r²SCAN run on Pt [Fm-3m], sheared along [110] on (001), cell otherwise free to relax (remark: a lower, probably false magnetic state was set aside) finished: d(Pt–Pt) (most elongated Pt–Pt bond, shear strain γ = 0%) = 2.786 angstrom, d(Pt–Pt) (most elongated Pt–Pt bond, shear strain γ = 1.4%) = 2.800 angstrom, d(Pt–Pt) (most elongated Pt–Pt bond, shear strain γ = 3.5%) = 2.825 angstrom